Cu2TaNb3Sb6 [Fmm2] was studied in DFT (r2SCAN), where its average nearest-neighbor distance around Ta (CN = 9) equals 2.879 Å.